Calculations on Si-site Ga in cubic TiSiO₄ in F4̄3m, cubic (1 out of 4) with WC (remark: doubtful: it includes the strain energy of another functional's geometry) yield a ΔE_sub of 5.83 eV.
Calculations on Pd-site Cu in tetragonal Pd₂AuAl in P4/mmm, tetragonal (1 out of 16) with HSE06 (remark: doubtful: it includes the strain energy of another functional's geometry) yield a ΔE_sub of 1.14 eV.
With r²SCAN, we obtain for Ga substituting for B in CaNi4B in P6/mmm (1 in 6) a ΔE_sub of 1.26 eV.
With mBEEF, we obtain for Sn-site Sb in triclinic SnSiTe₃ in P1̄, triclinic (1 out of 6) (remark: doubtful: it includes the strain energy of another functional's geometry) a ΔE_sub of 0.60 eV.
With r²SCAN, we obtain for Ga-site Ge (site 3 of 4) in monoclinic CdGa₅Al₅O₁₆ in Cm, monoclinic (1 out of 5) a ΔE_sub of 2.86 eV.
With HSE06, we obtain for Ir substituting for Co in ZrCoNiSn in F-43m (1 in 8) a ΔE_sub of -1.36 eV.
Calculations on I substituting for Se in Zn3SSeTe in Imm2 (1 in 5) with PBEsol yield a ΔE_sub of 1.67 eV.
Calculations on Sc substituting for Sr in SrCaZn2Sn2 in P3m1 (1 in 4) with HSE06 (remark: doubtful: the cells may differ in a second way, such as a distortion that only some of them made, so their differences needn't come from the stated change) yield a ΔE_sub of 1.09 eV.
With BEEF-vdW, we obtain for Pb substituting for Ga in Pd4Ga3Ge in R3 (1 in 12) (remark: doubtful: it includes the strain energy of another functional's geometry) a ΔE_sub of 1.50 eV.
With PBEsol, we obtain for Ca-site Y in cubic perovskite RbCaH₃ (1 out of 8) a ΔE_sub of 0.77 eV.
Calculations on Ta-site Cd in tetragonal Ta₂Co in I4/mcm, tetragonal (1 out of 16) with r²SCAN yield a ΔE_sub of 1.61 eV.
With PBEsol, we obtain for Cu substituting for Pd in MgPd3Au3 in P63/m (1 in 12) a ΔE_sub of 0.35 eV.